Calculated properties

r²SCAN run on V_N + 2F defect close to the SiO2/GaN(1-100) interface, GaN side of interface 1, d = 0.5 Å (remark: one site in one model; includes a wider rearrangement of the stack; not checked against measurements) finished: total energy gain from adding 2 free F atoms, charge state +1 throughout = 10.28 eV, E_b(2 F), free-atom reference, positive if bound, E_F = E_VBM + E_g/2 of GaN = 10.28 eV